First-principles data

Task: estimate the r²SCAN result for the N_i (q = 0) defect in N1 Ta1 W1 [P3m1] (27-atom simulation cell).
Answer: electronic density of states near the Fermi level (within about 0.4 eV) 0.562 states/eV per atom

Task: estimate the PET-OMat-S+D3(BJ) (machine-learned potential) result for Hg1 S3 Se2 Zn4 [Imm2].
Answer: average volume per atom 21.9 Å³ per atom